DFT results

RPBE at r2SCAN's lattice predicts that C on Si's site next to interstitial C in 4H-SiC [P63mc] (4H polytype, charge -1, Cs symmetry) has a smallest bond length r(C–C) in the defect center of 1.435 Å.